Calculated properties

Compound & Space group & Case & Theory & Remark & Result \\
\hline
copper (Cu) & Fm-3m, no. 225 & Co diffusion by exchange with a vacancy, substituting for Cu, as a complex with a vacant Cu site & DFT-r2SCAN & not checked against measurements & migration energy for three-dimensional diffusion 0.83 eV; highest transition-state energy among the impurity hops, referenced to the ground-state impurity–vacancy complex 0.82 eV; impurity–vacancy binding energy (positive if attractive) 0.01 eV \\
diffusion of the Si vacancy along the coincidence interface of tetragonal WSi2(110) with Si-terminated 3C-SiC(111) & - & 4:9 lattice match, 0.2° rotation, strains of -1.7% and -2.5% in SiC & DFT-r2SCAN & this method missed its lab check; an idealized interface & migration energy along [-111] 0.76 eV; E$_m$ (in-plane, ⊥ [-111]) 0.76 eV; minimum migration barrier over directions, relative to the bulk value 0.08 eV; migration barrier in the easiest direction minus the bulk's, plus the segregation energy -0.32 eV \\
tungsten semicarbide (W$_2$C) & P-31m, no. 162 & W vacancy diffusion, host-atom diffusion & optB86b-vdW on r²SCAN geometries & not checked against measurements; activation energies built on it missed their lab check & migration energy along [001] 2.64 eV; E$_m$ (3D), upper bound 2.89 eV \\
HfO2 & Pca21 & Ti migration by the vacancy mechanism, path: the lowest for long-range travel along one line, on Hf's site, paired with a vacancy of Hf, charge -4 & DFT-r2SCAN & not checked against measurements & migration energy barrier 2.44 eV \\
Mo & Im-3m & Rh migration by the vacancy mechanism, on Mo's site, paired with a vacancy of Mo & PBEsol on r²SCAN geometries & not checked against measurements & migration energy for three-dimensional diffusion 1.17 eV; highest transition-state energy among the impurity hops, referenced to the ground-state impurity–vacancy complex 0.83 eV; impurity–vacancy binding energy (positive if attractive) 0.48 eV \\
face-centered cubic iridium & - & diffusion of Ir-site Ti via Ir vacancies, path: the lowest for long-range travel & DFT-PBEsol & - & migration energy barrier 2.75 eV \\
wurtzite AlN & P63mc & C migration by the vacancy mechanism, path: the lowest for long-range travel within one plane, on N's site, paired with a vacancy of N, charge +2 & DFT-HSE06 & not checked against measurements & migration energy barrier 3.37 eV \\
rock-salt titanium mononitride & - & diffusion of N-site F via N vacancies, path: the lowest for long-range travel & RPBE & not checked against measurements & migration energy barrier 2.38 eV \\